DFT results

YOI [R-3m] / rev-vdW-DF2 / electron band mass 1.27 m_e
Ir3Zn4 intermetallic [R-3m] / PBEsol / C33 264.9 GPa / C44 31.10 GPa / Poisson's ratio from the Hill-averaged bulk and shear moduli 0.381 / longitudinal wave speed cL in a polycrystal 4.267 km/s / S-wave velocity of the polycrystalline material 1.873 km/s / Debye temperature (elastic) 257.4 K
KNaAl2Ge2 [P4mm] / optB86b-vdW / mean atomic volume 23.8 Å3/atom
Ir8Ni [I4/mmm] / SevenNet-l3i5 (machine-learned potential) (remark: without LO-TO splitting) / highest Γ-point phonon frequency 207 cm⁻¹